tetragonal Au2IrHf [P4/mmm] / r²SCAN / mean density of states in a window of roughly ±0.2 eV centred on EF 0.645 states/eV per atom / average band velocity magnitude at EF 3.636 10⁵ m/s / isotropically averaged Drude plasma energy 4.146 eV / in-plane Drude plasma frequency 4.645 eV / ħω_p,c 2.902 eV / (ρλ)_avg over directions 13.03 10⁻¹⁶ Ω m²
cubic GaPtRhMn [F-43m] / WC / mean density of states in a window of roughly ±0.2 eV centred on EF 0.554 states/eV per atom / average band velocity magnitude at EF 4.222 10⁵ m/s / spin polarization around the Fermi energy -16.33 % / maximum spin magnetic moment on a single atom 3.698 μB
tetragonal Y2SiS [I41/amd] / r²SCAN / mean density of states in a window of roughly ±0.2 eV centred on EF 0.167 states/eV per atom
cubic NiY [Pm-3m] / HSE06 / mean density of states in a window of roughly ±0.2 eV centred on EF 0.553 states/eV per atom / average band velocity magnitude at EF 7.533 10⁵ m/s
monoclinic MoTeS4 [P2/m], +1% biaxial strain in the (100) plane / r²SCAN / mean density of states in a window of roughly ±0.2 eV centred on EF 0.174 states/eV per atom / spin polarization around the Fermi energy 99.81 % / maximum spin magnetic moment on a single atom 1.762 μB
orthorhombic AlCuW2 [Pmmm] / HSE12 / mean density of states in a window of roughly ±0.2 eV centred on EF 0.362 states/eV per atom
orthorhombic CuRu4Ti3 [Pmmm] / r²SCAN / mean density of states in a window of roughly ±0.2 eV centred on EF 0.632 states/eV per atom
ScTa2Ga4 [I4/mmm] / HSE06 / mean density of states in a window of roughly ±0.2 eV centred on EF 0.286 states/eV per atom
cubic Li2AuHf [F-43m], on the lattice of HfAuZn2 / LDA (VWN) / mean density of states in a window of roughly ±0.2 eV centred on EF 1.214 states/eV per atom / average band velocity magnitude at EF 1.429 10⁵ m/s
rhombohedral GaRuSr2 [R3m], +1.5% biaxial strain in the (0001) plane, other dimensions held / r²SCAN+rVV10 / mean density of states in a window of roughly ±0.2 eV centred on EF 0.800 states/eV per atom / average band velocity magnitude at EF 3.834 10⁵ m/s / energy relative to the unstrained structure 5.267 meV per atom / ⟨σ∥⟩ (tension positive) 1.677 GPa
CuSbF6 [R-3] / r²SCAN / mean density of states in a window of roughly ±0.2 eV centred on EF 0.391 states/eV per atom / maximum spin magnetic moment on a single atom 0.077 μB
monoclinic Ag4HClBr2 [P2/m] / PBEsol / mean density of states in a window of roughly ±0.2 eV centred on EF 0.027 states/eV per atom
tetragonal Al3ZnBa [I4mm] / LDA / mean density of states in a window of roughly ±0.2 eV centred on EF 0.335 states/eV per atom
hexagonal GaAuTi4C2 [P-6m2] / r²SCAN (remark: doubtful: the average over energy may be far from the value at the Fermi level itself, and can even change the other way) / mean density of states in a window of roughly ±0.2 eV centred on EF 0.609 states/eV per atom
CoNi2Ge3 [P4/mmm] / PBEsol+SOC / mean density of states in a window of roughly ±0.2 eV centred on EF 0.632 states/eV per atom / maximum spin magnetic moment on a single atom 0.586 μB / maximum magnitude of the site-projected orbital moment 0.036 μB
tetragonal RuSrBa2O6 [I4/m] / vdW-DF2 (remark: not the ground state) / mean density of states in a window of roughly ±0.2 eV centred on EF 0.523 states/eV per atom / spin polarization around the Fermi energy 95.00 % / maximum spin magnetic moment on a single atom 1.208 μB
Mg4IrCu [I422], at 2.5 GPa / HSE06 / mean density of states in a window of roughly ±0.2 eV centred on EF 0.140 states/eV per atom
triclinic Nb2CuS5O [P1], +4.5% uniaxial strain along [010] / HSE12s / mean density of states in a window of roughly ±0.2 eV centred on EF 0.230 states/eV per atom / energy relative to the unstrained structure 6.605 meV per atom / axial stress under uniaxial loading (tensile positive) 2.171 GPa
rhombohedral ZnCuSr2 [R3m] / LDA / mean density of states in a window of roughly ±0.2 eV centred on EF 0.661 states/eV per atom / average band velocity magnitude at EF 5.064 10⁵ m/s
RuB [P-6m2] / HSE06 / mean density of states in a window of roughly ±0.2 eV centred on EF 0.189 states/eV per atom / average band velocity magnitude at EF 9.504 10⁵ m/s
rhombohedral AlV3Nb2 [R-3m], -1.2% biaxial strain in the (11-20) plane / r²SCAN-L / mean density of states in a window of roughly ±0.2 eV centred on EF 1.068 states/eV per atom
tetragonal IrRuHfSi2 [I-4m2] / PBEsol+SOC / mean density of states in a window of roughly ±0.2 eV centred on EF 0.386 states/eV per atom
tetragonal NiRu2 [I4/mmm] / HSE06 / mean density of states in a window of roughly ±0.2 eV centred on EF 0.881 states/eV per atom / average band velocity magnitude at EF 4.779 10⁵ m/s / Voigt–Reuss–Hill shear modulus 139.1 GPa / modulus of elasticity (Hill average) 357.4 GPa / C11 460.5 GPa / C12 184.5 GPa
orthorhombic GaIn3N2As2 [Amm2] / r²SCAN / mean density of states in a window of roughly ±0.2 eV centred on EF 0.129 states/eV per atom
orthorhombic Pb2GeSi7 [Imm2] / SCAN+rVV10 / mean density of states in a window of roughly ±0.2 eV centred on EF 0.050 states/eV per atom
orthorhombic HgTi [Pmma], on the lattice of TiAu / HSE06 / mean density of states in a window of roughly ±0.2 eV centred on EF 0.659 states/eV per atom / average band velocity magnitude at EF 3.858 10⁵ m/s
cubic WVNbTi [F-43m], at 4.5 GPa / LDA / mean density of states in a window of roughly ±0.2 eV centred on EF 1.517 states/eV per atom / average band velocity magnitude at EF 4.151 10⁵ m/s
orthorhombic CuNiBa2 [Amm2] / HSE06 / mean density of states in a window of roughly ±0.2 eV centred on EF 0.636 states/eV per atom / average band velocity magnitude at EF 4.207 10⁵ m/s
GaMo2C MAX phase [P63/mmc] / MS1 / mean density of states in a window of roughly ±0.2 eV centred on EF 0.534 states/eV per atom
V5Si [Cmmm], at 4.5 GPa / HISS / mean density of states in a window of roughly ±0.2 eV centred on EF 0.470 states/eV per atom
TaCo2Al [P4/mmm] / MS2 / mean density of states in a window of roughly ±0.2 eV centred on EF 0.653 states/eV per atom / average band velocity magnitude at EF 4.163 10⁵ m/s
hexagonal CuLaSi [P-6m2], on the lattice of LaZnSi / r²SCAN (remark: doubtful: the cells may be in different spin or electronic states, so their differences needn't come from the stated change) / mean density of states in a window of roughly ±0.2 eV centred on EF 0.630 states/eV per atom / average band velocity magnitude at EF 2.650 10⁵ m/s / isotropically averaged Drude plasma energy 2.736 eV / in-plane Drude plasma frequency 3.109 eV / ħω_p,c 1.768 eV / (ρλ)_avg over directions 23.94 10⁻¹⁶ Ω m²